Computed values

monoclinic Ag3NiIn2 (Pm, #6)
functional: r²SCAN
remark: doubtful
DOS near E_F (about ±0.4 eV): 0.383 states/eV per atom

monoclinic Y6Ge3Se2S (C2/m, #12), +1.5% isotropic strain within the (001) plane
functional: HSE
DOS near E_F (about ±0.4 eV): 0.143 states/eV per atom
strain energy per atom: 4.559 meV per atom
avg. in-plane stress (+ = tension): 1.988 GPa

Gd3GaO (P-4m2)
functional: GGA-PBEsol
remark: doubtful
DOS near E_F (about ±0.4 eV): 1.160 states/eV per atom

NbV2Au9 (P-3m1)
functional: optB86b-vdW
DOS near E_F (about ±0.4 eV): 1.262 states/eV per atom
near-E_F spin polarization: 24.70 %
maximum site-projected spin moment: 2.509 μ_B

tetragonal ordered W0.5Mo0.5Si0.25Ge1.75 (I4mm, #107)
functional: r²SCAN
DOS near E_F (about ±0.4 eV): 0.198 states/eV per atom
highest phonon frequency at q = 0 for the cell used in the calculation: 346.2 cm-1
mixing enthalpy with respect to P4/mmm WMoGe4 and P4/mmm WMoSi4: 13.29 meV per atom

tetragonal NbMoV4 (I-4m2, #119)
functional: WC
DOS near E_F (about ±0.4 eV): 0.888 states/eV per atom

trigonal In6N3PAs2 (P31m, #157), at 2 GPa
functional: r²SCAN
DOS near E_F (about ±0.4 eV): 0.124 states/eV per atom

tetragonal Co2NiAl (P4/mmm, #123)
functional: GGA-PBEsol
DOS near E_F (about ±0.4 eV): 1.186 states/eV per atom
near-E_F spin polarization: -60.96 %
highest phonon frequency at q = 0 for the cell used in the calculation: 375.6 cm-1
maximum site-projected spin moment: 1.320 μ_B

V6C3N2 (C2/m), on the lattice of Ti6C3N2
functional: AM05
DOS near E_F (about ±0.4 eV): 0.708 states/eV per atom

monoclinic Y6C3Se2S (C2/m, #12)
functional: vdW-DF3-opt1
DOS near E_F (about ±0.4 eV): 0.146 states/eV per atom

monoclinic ordered Sr0.5Ca0.5YAu2Zn2 (C2/m, #12), +2.4% isotropic strain within the (001) plane
functional: HISS
remark: doubtful: the average over energy may be far from the value at the Fermi level itself, and can even change the other way
DOS near E_F (about ±0.4 eV): 0.501 states/eV per atom

cubic PtMgIn (F-43m, #216)
functional: r²SCAN+SOC
DOS near E_F (about ±0.4 eV): 0.420 states/eV per atom

hexagonal HfNbN2 (P-6m2, #187), superlattice with a 3 + 3 repeat
functional: rVV10
DOS near E_F (about ±0.4 eV): 0.317 states/eV per atom

tetragonal LuAg2In (I4/mmm, #139)
functional: LDA (VWN)
DOS near E_F (about ±0.4 eV): 0.344 states/eV per atom

Hf6TeSe3 (Amm2)
functional: r²SCAN+rVV10
DOS near E_F (about ±0.4 eV): 0.354 states/eV per atom

monoclinic MoSnO2 (C2/m, #12)
functional: r²SCAN+rVV10
DOS near E_F (about ±0.4 eV): 0.243 states/eV per atom
maximum site-projected spin moment: 1.730 μ_B

monoclinic HfNb3S8 (C2/m, #12)
functional: vdW-DF3-opt2
DOS near E_F (about ±0.4 eV): 0.494 states/eV per atom

trigonal Sc5FePo6 (P-31m, #162)
functional: GGA-PBEsol
remark: not the ground state
DOS near E_F (about ±0.4 eV): 0.874 states/eV per atom
near-E_F spin polarization: -22.76 %
Hill-averaged shear modulus G_H: 25.33 GPa
Young's modulus E in the Hill approximation: 66.58 GPa
C11: 76.77 GPa
C12: 39.34 GPa

monoclinic B5N2SbPAs (Cm, #8)
functional: HISS
DOS near E_F (about ±0.4 eV): 0.021 states/eV per atom

V5Pt (P-1)
functional: HSE12
DOS near E_F (about ±0.4 eV): 0.451 states/eV per atom

rhombohedral Y2Ir3Ga (R-3m, #166)
functional: PBEsol+U
DOS near E_F (about ±0.4 eV): 0.642 states/eV per atom

orthorhombic ordered Ba0.75Sr0.25PtNi (Pmm2, #25)
functional: r²SCAN
DOS near E_F (about ±0.4 eV): 0.569 states/eV per atom
highest phonon frequency at q = 0 for the cell used in the calculation: 172.0 cm-1
mixing enthalpy with respect to Imma SrPtNi and Imma BaPtNi: 6.827 meV per atom

tetragonal Pd5Pb7 (I4mm, #107)
functional: SG4
DOS near E_F (about ±0.4 eV): 0.460 states/eV per atom

monoclinic Sc3IrPt2 (C2/m, #12)
functional: r²SCAN
remark: doubtful: the cells may differ in a second way, such as a distortion that only some of them made, so their differences needn't come from the stated change
DOS near E_F (about ±0.4 eV): 0.522 states/eV per atom